First-principles data

Task: estimate the r²SCAN result for CaCuBi in F-43m.
Answer: relative energy of the ZrBeSi-type structure -12 meV/atom